Simulation summary

elementary step COOH* + * → CO₂* + H* on Mo(321); harmonic transition-state theory on r2SCAN+rVV10//rev-vdW-DF2 (remark: the same calculation in rev-vdW-DF2 missed its lab check on barriers); log10(k1/s⁻¹), forward step, T = 200 °C 7.5; log10(k1/s⁻¹), forward step, T = 300 °C 8.4; log10(k1/s⁻¹), forward step, T = 400 °C 9.0; log10 of the reverse rate constant in s⁻¹ at 300 °C, per site at unit coverages -4.1